Simulation summary

r2SCAN+rVV10 predicts that the indium aluminum antimonide InAlSb$_2$ (I-42d) has a calculated least direct gap of 1.09 eV. HSE06+D3 predicts that F2 O6 S4 Te2 (P-1) has a calculated least direct gap of 1.90 eV, a density of 3.46 g/cm³ and an energy above competing phases of 65 meV/atom. HSE predicts that Ag1 Al1 P2 Se6 (P-31c) has a calculated least direct gap of 2.35 eV, a density of 4.21 g/cm³ and an energy above competing phases of -27 meV/atom. HSEsol gives Cl8 Rb2 Sn4 Te1 (I4/m) a calculated least direct gap of 2.76 eV, a calculated band gap with spin-orbit coupling of 2.63 eV, a density of 3.43 g/cm³ and an energy above competing phases of 65 meV/atom. HSE gives the cesium sodium tin antimonide CsNaSn$_2$Sb$_2$ (Pm) a calculated least direct gap of 1.24 eV. HSE predicts that MgGaB6 (Cmce) has a calculated least direct gap of 1.75 eV and a calculated band gap with spin-orbit coupling of 1.50 eV. HSE gives S1 Te7 (P3$_2$21) a calculated least direct gap of 0.71 eV. HSE predicts that the dysprosium tin oxide Dy$_2$Sn$_2$O$_7$ (Fd-3m) (remark: 4f levels left out) has a calculated least direct gap of 4.54 eV and a calculated band gap with spin-orbit coupling of 4.53 eV.